First-principles data

## Mo3Ru3Al5 in Cm, No. 8
SCAN results
density of states within about 0.4 eV of the Fermi level: 0.664 states/eV per atom

## Fe6SnGe2Si3 in P3m1, No. 156, under uniaxial strain of +3.6% in the [0001] direction, other dimensions fixed
PBEsol results
density of states within about 0.4 eV of the Fermi level: 0.861 states/eV per atom
spin polarisation near the Fermi level: -55.76 %
largest spin moment on one atom: 1.290 μB
uniaxial stress, positive in tension: 8.664 GPa

## Nb3TaSi8 in C222
PBE results
density of states within about 0.4 eV of the Fermi level: 0.332 states/eV per atom

## Hf2Ti3NbN6 in C2/m
PBEsol results
density of states within about 0.4 eV of the Fermi level: 0.404 states/eV per atom

## Ta2W2Ge3Si5 in Pm, No. 6
BLYP results
density of states within about 0.4 eV of the Fermi level: 0.263 states/eV per atom

## CoNi2Al3 in P4/mmm, No. 123, (001) biaxial strain, ε = +2%
PBEsol results
density of states within about 0.4 eV of the Fermi level: 0.487 states/eV per atom
spin polarisation near the Fermi level: 5.55 %
largest spin moment on one atom: 0.415 μB
energy relative to the unstrained cell: 6.439 meV/atom
mean in-plane stress, positive in tension: 4.488 GPa

## HfNbN2 in C2/m
rSCAN results
density of states within about 0.4 eV of the Fermi level: 0.318 states/eV per atom

## TaNb2C3 in C2/m, No. 12, keeping the TaNb2N3 lattice
r²SCAN+rVV10 results
density of states within about 0.4 eV of the Fermi level: 0.462 states/eV per atom

## WTa3STe7 in Pm
r²SCAN+rVV10 results
density of states within about 0.4 eV of the Fermi level: 0.502 states/eV per atom

## Sr4Cd4Pb3Te3 in Cm
PBE results
density of states within about 0.4 eV of the Fermi level: 0.316 states/eV per atom

## Sr3Ru2SnO9 in P4/mmm, No. 123, (110) biaxial strain, ε = +1%
PBE results
remark: doubtful
density of states within about 0.4 eV of the Fermi level: 0.319 states/eV per atom

## monoclinic Nb6C5 in C2/m, +2.4% uniaxial strain along [100], other dimensions held
PBEsol results
density of states within about 0.4 eV of the Fermi level: 0.357 states/eV per atom

## CoNiSi4 in Fd-3m, No. 227
PBEsol results
density of states within about 0.4 eV of the Fermi level: 0.202 states/eV per atom

## Mn3CuZn4 in Im-3m, No. 229, (111) biaxial strain, ε = -2%
PBE results
density of states within about 0.4 eV of the Fermi level: 0.519 states/eV per atom
largest spin moment on one atom: 3.152 μB
energy relative to the unstrained cell: 10.96 meV/atom

## Pb6C5Ge in Cm, No. 8
revTPSS results
density of states within about 0.4 eV of the Fermi level: 0.143 states/eV per atom

## Au2Ag2SnSb in Pmm2, No. 25
PBEsol results
density of states within about 0.4 eV of the Fermi level: 0.346 states/eV per atom

## W3TlO9 in P6mm, -3.6% biaxial strain in the (10-10) plane
PBE results
density of states within about 0.4 eV of the Fermi level: 0.141 states/eV per atom
mean in-plane stress, positive in tension: -19.31 GPa

## AlB3N4 in P-6m2, No. 187, under an applied pressure of 8 GPa
r2SCAN results
density of states within about 0.4 eV of the Fermi level: 0.160 states/eV per atom

## ZrTa5CN5 in P3m1, No. 156
PBEsol results
density of states within about 0.4 eV of the Fermi level: 0.256 states/eV per atom

## LiMg2Mn3O8 in R3m, No. 160, under an applied pressure of 10 GPa
PBEsol results
density of states within about 0.4 eV of the Fermi level: 0.199 states/eV per atom
spin polarisation near the Fermi level: -95.62 %
largest spin moment on one atom: 2.465 μB

## HfW2VO8 in P2/m, No. 10, keeping the HfW2NbO8 lattice
PBEsol results
density of states within about 0.4 eV of the Fermi level: 0.509 states/eV per atom

## NiFeTiO5 in Amm2, No. 38
r2SCAN results
density of states within about 0.4 eV of the Fermi level: 0.299 states/eV per atom
largest spin moment on one atom: 3.356 μB

## ordered Hf0.5Zr0.5N in C2/m, No. 12, C2/m configuration, 50% heteroatomic pairs
rSCAN results
density of states within about 0.4 eV of the Fermi level: 0.308 states/eV per atom

## SiNb2N3 in P-3m1, No. 164
PBE results
density of states within about 0.4 eV of the Fermi level: 0.333 states/eV per atom